First-principles data

Bi2NiMnO6 (space group C2/c) | r2SCAN+U | relative change in cell parameter a (%) for a relative volume change of 1% 0.36 | percent change in lattice parameter b per 1% change in volume 0.43 | percentage change in lattice constant c for a volume change of 1% 0.24
trigonal CaMn2Sb2 (space group P-3m1) | r2SCAN+rVV10 | relative change in cell parameter a (%) for a relative volume change of 1% 0.32 | percentage change in lattice constant c for a volume change of 1% 0.37
hexagonal Zn4In2O7 (space group P63/mmc) | DFT-r2SCAN | relative change in cell parameter a (%) for a relative volume change of 1% 0.29 | percentage change in lattice constant c for a volume change of 1% 0.42
trigonal Ag2GaAlO4 (space group P-3m1) | DFT-r2SCAN | relative change in cell parameter a (%) for a relative volume change of 1% 0.39 | percentage change in lattice constant c for a volume change of 1% 0.22
monoclinic CuNbTe2 (space group P21/m) | DFT-r2SCAN | relative change in cell parameter a (%) for a relative volume change of 1% 0.40 | percent change in lattice parameter b per 1% change in volume 0.33 | percentage change in lattice constant c for a volume change of 1% 0.36
hexagonal LaCuO2 (space group P63/mmc) | DFT-r2SCAN | relative change in cell parameter a (%) for a relative volume change of 1% 0.39 | percentage change in lattice constant c for a volume change of 1% 0.23
tetragonal SrZrO3 (space group I4/mcm) | DFT-r2SCAN | relative change in cell parameter a (%) for a relative volume change of 1% 0.39 | percentage change in lattice constant c for a volume change of 1% 0.23
rhombohedral Ba3In(BO3)3 (space group R-3) | DFT-r2SCAN | relative change in cell parameter a (%) for a relative volume change of 1% 0.41 | percentage change in lattice constant c for a volume change of 1% 0.17